Crystal  Space group  Theory  N(E_F) [per eV per atom]
Ga₄Ge₆Yb₃  C2/m  r2SCAN  0.24